With N12, we obtain for the (1 0 0) surface plane of Ni2 Pt1 [C2/m] (15.4 Å film) a work function Φ of 4.51 eV.

Calculations on the (100) surface of BiF3 [Pnma] (9.8 Å film) with AM05 (remark: doubtful: it includes the strain energy of another functional's geometry) yield a surface energy per unit area of 0.73 J m-2.

Calculations on the (0 0 1) surface plane of orthorhombic CsO4I (14.4 Å film) with DFT (PBEsol) yield a surface energy per unit area of 0.09 J m-2.

With r2SCAN meta-GGA, we obtain for a neutral In-on-Cu antisite defect (In_Cu) in Cu4 In1 Sb1 [F-43m] (24-atom cell) an average outward displacement of the defect's nearest neighbors of 0.077 Å and a greatest distance moved by any host atom of 0.195 Å.

Calculations on a neutral Pd-on-Ru antisite in Nb2RuPd5 [Pbam] (32-atom cell) with HSE06 hybrid DFT yield a DOS within ~0.4 eV of E_F of 0.638 states/eV per atom.

With DFT (PBEsol), we obtain for a substitutional W impurity at the Ta site (W_Ta) in Mo1 Ta2 Ti1 [Immm] (1 in 18) a substitution energy E_sub of -0.13 eV.

Calculations on the (1 0 0) surface plane of Ag2 Ca1 Ge1 Si1 [I4mm] (8.5 Å film) with DFT (PBEsol) yield a surface energy per unit area of 1.10 J m-2.

With SevenNet-l3i5 (machine-learned potential), we obtain for Ag1 Bi1 Sn1 [R-3m] an atomic volume of 30.3 Å^3/atom.

With rVV10, we obtain for a substitutional Cl impurity at the Se site (Cl_Se) (site 2 of 4) in Bi1 Sb3 Se4 Te2 [Cm] (1 in 12) a cell parameter a of 7.409 Å, a unit-cell edge length b of 4.298 Å, a c-axis lattice parameter of 19.53 Å, an average bond length at the dopant site (3 nearest neighbors) of 3.003 Å and a ΔV_atom/V_atom of 1.133 %.

Calculations on Pd substituting for Al (site 2 of 2) in D022 TaAl3 [I4/mmm] (1 in 27) with r2SCAN+D3(BJ) yield a DOS within ~0.4 eV of E_F of 0.255 states/eV per atom.

Calculations on Ag1 Cu2 S8 Ti3 [R-3m] with r2SCAN meta-GGA yield a formation enthalpy of -1.06 eV/atom.

Calculations on Ba1 Cu1 O7 Si2 Sr1 [P2_1] with DFT-LDA yield a net magnetization of 0.08 Bohr magnetons per atom.